According to r²SCAN+rVV10//rev-vdW-DF2, the surface reaction Si3H8* → SiH3SiHSiH3* + H* on CsCl-type RuSi (110), Ru/Si-terminated, carrying 12.3 O per nm² beforehand (slab area 0.97 × 10⁻¹⁴ cm² per cell) (remark: the same calculation in rev-vdW-DF2 missed its lab check on clean surfaces' barriers; the layer has a lower arrangement that the search missed; the barrier may be too high, as the path starts above the reactants' lowest state; the surface itself rearranges; counts from the reactant's rearranged layer; the top may be too high, as its layer is in a higher form than the reactant's; the search may have missed a lower arrangement of the layer; may include a further rebuilding of the surface; a lower path, on which other bonds change too, may exist; any barrier to entering the layer is left out) has a transition-state energy referenced to the vapour-phase reactant of 0.05 eV.

At the r²SCAN+rVV10//rev-vdW-DF2 level, (CH3)2NNH2* → N(CH3)2* + NH2* on NH-precovered Ir(111) (7.8 NH/nm²) (slab area 1.03 × 10⁻¹⁴ cm² per cell) (remark: the same calculation in rev-vdW-DF2 missed its lab check on clean surfaces' barriers; the layer has a lower arrangement that the search missed; any barrier to entering the layer is left out) shows a transition-state energy referenced to the vapour-phase reactant of -0.37 eV.

According to RPBE//rev-vdW-DF2, the reaction HCOOH* → HCOO* + H* on Mo(321) precovered with 6.3 Br per nm² (1.11 nm² cell) (remark: any barrier to entering the layer is left out) has a transition-state energy referenced to the vapour-phase reactant of 0.45 eV.

At the r²SCAN+rVV10//rev-vdW-DF2 level, the decomposition of MoOCl4* to MoCl4* + O* over silicon-terminated Mo3Si(110) with preadsorbed chlorine (7.4 atoms/nm²) (slab area 1.35 × 10⁻¹⁴ cm² per cell) (remark: the same calculation in rev-vdW-DF2 missed its lab check on clean surfaces' barriers; the layer rearranges into a higher form than its reference, and a lower one may exist; any barrier to entering the layer is left out) shows a transition-state energy referenced to the vapour-phase reactant of -0.10 eV.

According to r²SCAN+rVV10//rev-vdW-DF2, the reaction MoOCl4* → MoOCl3* + Cl* on Si-terminated tetragonal MoSi2(112) precovered with 6.5 Cl per nm² (1.24 nm² cell) (remark: the same calculation in rev-vdW-DF2 missed its lab check on clean surfaces' barriers; the saddle has no imaginary mode on a rigid slab; the surface itself rearranges; the layer rearranges into a higher form than its reference, and a lower one may exist; may include a further rebuilding of the surface; any barrier to entering the layer is left out) has a transition-state energy referenced to the vapour-phase reactant of -0.86 eV.

According to RPBE//rev-vdW-DF2, the reaction Rh(acac)(cod)* → Rh(CH3C(O)CHC(CH2)O)(cod)* + H* on Rh(211) precovered with 7.3 CO per nm² (1.78 nm² cell, acac: acetylacetonate, cod: 1,5-cyclooctadiene) (remark: the barrier may be too high, as the path starts above the reactants' lowest state) has a transition-state energy referenced to the vapour-phase reactant of 3.52 eV and a coverage-induced shift of the transition-state energy from its clean-surface value, both relative to the gas phase of 3.10 eV.

At the optB88-vdW//rev-vdW-DF2 level, the reaction Ru(CH3)Cp(CO)2* → Ru(CH2)Cp(CO)2* + H* on Ru(0001) precovered with 10.1 O per nm² (slab area 1.59 × 10⁻¹⁴ cm² per cell) (remark: the same calculation in rev-vdW-DF2 missed its lab check on clean surfaces' barriers; any barrier to entering the layer is left out) shows a transition-state energy referenced to the vapour-phase reactant of 0.17 eV.

According to optB88-vdW//rev-vdW-DF2, H loss from SiH3Cl* to form SiH2Cl* and H* on the Si-terminated (111) facet of C54-type TiSi2 already bearing 8.8 Br adatoms per nm² (slab area 1.36 × 10⁻¹⁴ cm² per cell) (remark: the same calculation in rev-vdW-DF2 missed its lab check on clean surfaces' barriers; the layer has a lower arrangement that the search missed; the barrier may be too high, as the path starts above the reactants' lowest state; the surface itself rearranges; counts from the reactant's rearranged layer; the top may be too high, as its layer is in a higher form than the reactant's; the search may have missed a lower arrangement of the layer; may include a further rebuilding of the surface; the layer is metastable) has a transition-state energy referenced to the vapour-phase reactant of 1.64 eV.

According to rev-vdW-DF2, the decomposition of SiHCl3* to SiHCl2* + Cl* over silicon-terminated NbSi2(10-12) with preadsorbed fluorine (11.7 atoms/nm²) (slab area 1.53 × 10⁻¹⁴ cm² per cell) (remark: this method missed its lab check on clean surfaces' barriers; the layer has a lower arrangement that the search missed; the barrier may be too high, as the path starts above the reactants' lowest state; the surface itself rearranges; counts from the reactant's rearranged layer; the top may be too high, as its layer is in a higher form than the reactant's; may include a further rebuilding of the surface) has a transition-state energy referenced to the vapour-phase reactant of 1.21 eV.

According to rev-vdW-DF2, the reaction Cu(P(CH3)3)(Cp)* → Cu(cyclo[CCHCHCHCH])(P(CH3)3)* + H* on Al-terminated θ-CuAl2(001) precovered with 6.6 CH3 per nm² (slab area 1.83 × 10⁻¹⁴ cm² per cell) (remark: this method missed its lab check on clean surfaces' barriers; the layer rearranges into a higher form than its reference, and a lower one may exist) has a transition-state energy referenced to the vapour-phase reactant of 0.46 eV.

At the rev-vdW-DF2 level, the reaction TiBr4* → TiBr3* + Br* on Al-terminated γ-TiAl(110) precovered with 6.6 C2H5 per nm² (slab area 1.37 × 10⁻¹⁴ cm² per cell) (remark: this method missed its lab check on clean surfaces' barriers; the barrier may be too high, as the path starts above the reactants' lowest state; the surface itself rearranges; the layer rearranges into a higher form than its reference, and a lower one may exist; may include a further rebuilding of the surface) shows a transition-state energy referenced to the vapour-phase reactant of 1.47 eV.

According to optB88-vdW//rev-vdW-DF2, the dissociation of adsorbed Al(CH3)2Cl into adsorbed Al(CH3)Cl and CH3 on Al-terminated RuAl(100) with 13.0 preadsorbed F atoms per nm² (slab area 1.07 × 10⁻¹⁴ cm² per cell) (remark: the same calculation in rev-vdW-DF2 missed its lab check on clean surfaces' barriers; the barrier may be too high, as the path starts above the reactants' lowest state; the surface itself rearranges; the layer rearranges into a higher form than its reference, and a lower one may exist; any barrier to entering the layer is left out) has a transition-state energy referenced to the vapour-phase reactant of -0.81 eV.

According to optB88-vdW//rev-vdW-DF2, the reaction NiCp(NO)* → Ni(Cp)* + NO* on Ni-terminated δ-Ni2Si(100) (axes b < a < c) precovered with 13.4 Si per nm² (1.05 nm² cell) (remark: the same calculation in rev-vdW-DF2 missed its lab check on clean surfaces' barriers) has a transition-state energy referenced to the vapour-phase reactant of -2.30 eV.

According to optB88-vdW//rev-vdW-DF2, the reaction AlH3(N(CH3)3)* → AlH2(N(CH3)3)* + H* on Al-terminated Al3Ta(110) precovered with 5.7 I per nm² (slab area 1.4 × 10⁻¹⁴ cm² per cell) (remark: the same calculation in rev-vdW-DF2 missed its lab check on clean surfaces' barriers; the layer rearranges into a higher form than its reference, and a lower one may exist; any barrier to entering the layer is left out) has a transition-state energy referenced to the vapour-phase reactant of -1.34 eV.

According to r²SCAN+rVV10//rev-vdW-DF2, the reaction AlCl3* → AlCl2* + Cl* on Al/Co-terminated CoAl(110) precovered with 6.6 Cl per nm² (slab area 0.91 × 10⁻¹⁴ cm² per cell) (remark: the same calculation in rev-vdW-DF2 missed its lab check on clean surfaces' barriers; the saddle has no imaginary mode on a rigid slab; the energy of spin polarization is rev-vdW-DF2's; the layer rearranges into a higher form than its reference, and a lower one may exist; any barrier to entering the layer is left out; the slab's lower magnetic state isn't used) has a transition-state energy referenced to the vapour-phase reactant of -0.24 eV.

At the rev-vdW-DF2 level, dissociation of adsorbed Al(CH3CH(CH2)CH3)2(Cp) into Al(CH3CH(CH2)CH3)2 and Cp, both adsorbed, on Al-terminated NiAl(100) (remark: this method missed its lab check; the barrier may be far too high, as the path may not begin at the reactant's lowest pose; the path may not begin at the reactant's pose) shows a transition-state energy referenced to the vapour-phase reactant of -1.63 eV.